When an O atom (bonded to S, and to Ru of the surface) of intact adsorbed SO2 on Ru(0001)-(2×2) with 0.25 ML of O in hcp sites (coverage 0.99 per nm²) is calculated with PBEsol ΔSCF on r2SCAN+rVV10 geometries, the E_B(O 1s) (E_F = 0, calibrated to one experimental line) is 530.50 eV. We ran B3LYP-D4/C-PCM on the first transition state in the aqueous cleavage of the Si-H bond of Si(OH)3-H by NH2O⁻ (3 further explicit waters, etchant at 1 mol/L, associative path; at this point: Si-O forms) and found that its Si(central)–H(leaving) bond length is 1.470 angstrom, its imaginary frequency (absolute value) is 118 cm^-1, its Si-O distance (forming bond) is 2.407 angstrom and its angle between the forming bond and the leaving-group bond is 78 °. We ran r2SCAN on a Ga atom (neighbours O at 1.89, 1.89 and 1.94 Å; nearest metal In at 2.99 Å; 1.88 Å from the defect) with the most spin in its sphere at an O vacancy holding one H (charge 0; as H on metal; the missing O was bonded to 2 In and 1 Ga; nearest metals Ga at 1.9 Å, In at 2.3 Å, Zn at 2.7 Å, In at 2.7 Å and In at 3.6 Å) in melt-quenched amorphous InGaZnO₄ (quench rate 270 K/ps) (remark: not checked against measurements; a learned potential made the glass; it may ionize in a larger cell; this method's Ga and In couplings were 30 to 70% too small in two measured radicals; the isotropic part lacks core polarization; this form is never the stable one in HSE06) and found that its isotropic ⁶⁹Ga hyperfine interaction A_iso is 4092 MHz, its smallest-magnitude principal component of the ⁶⁹Ga HFC tensor is 4013 MHz, its intermediate-magnitude ⁶⁹Ga A-tensor principal component is 4015 MHz and its ⁶⁹Ga hyperfine tensor eigenvalue of greatest magnitude is 4249 MHz. We ran LAK on r2SCAN geometries on In2O3 (Ia-3) with Se on 6.25% of the In sites (1.9×10²¹ cm⁻³) (periodic array of neutral dopants, site beside 6 O, at the undoped r2SCAN lattice, site symmetry 1, no spin-orbit coupling) (remark: not checked against measurements; another form is close in energy, and other methods may prefer it) and found that its rigid-band Fermi level above the CBM of the pristine host at the same electron density is 1.654 eV and its rigid-band DOS at E_F of the host at the same n-type carrier concentration is 2.4e+21 per eV per cm³. When the elementary step SiClCH₂CHCH₂* → CH₂CHCH₂* + SiCl* on CoSi₂(110) with mixed Co/Si termination is calculated with harmonic transition-state theory on optB88-vdW//rev-vdW-DF2 (remark: the same calculation in rev-vdW-DF2 missed its lab check on barriers; the surface itself rearranges), the log10 of the forward rate coefficient in s⁻¹ at 200 °C is 0.9, the log10 of the forward rate coefficient in s⁻¹ at 300 °C is 3.1 and the log10 of the forward rate coefficient in s⁻¹ at 400 °C is 4.6. We ran r2SCAN with semicore states on an O atom (bonded to 4 In at 2.15 to 2.30 Å) in non-crystalline In-Zn oxide of metal composition In:Zn = 1:2 (defect-free, quenched sample 4) (remark: such values missed their lab check; a learned potential made the glass; the sign means little, as η is near 1) and found that its ¹⁷O QCC (C_Q) is -1.93 MHz. When interstitial H near the interface of SiO2 on Si(001) (model 2) (1.3 Å into the Si from interface 1, bonded to 2 Si at charge +1, bonded to 1 Si at charge -1) is calculated with r2SCAN (remark: one site in one model; the same calculation in HSE06 missed its lab check), the ε(+1/0) − E_VBM, Si is 0.29 eV and the ε(0/-1) − E_VBM, Si is 0.63 eV. We ran r2SCAN on HSE06 geometries on C on O's site next to W on Hf's site in HfZrO4 [Pc] (polar orthorhombic phase, Hf and Zr in alternate (001) planes, charge -1, spin 1/2, on the O site with 1 Hf and 2 Zr at a mean 2.11 Å, about C1 symmetry, nucleus: Zr with 6 O at 2.10 to 2.28 Å and 1 C at 2.15 Å, 3.53 Å from the atom with the most spin) (remark: hardly checked against measurements for such a metal; the isotropic part is numerically unsure by about 3 MHz; the isotropic part lacks core polarization; in a test radical the isotropic part was over 25% off the all-electron value) and found that its isotropic component of the ⁹¹Zr hyperfine tensor is 7.16 MHz.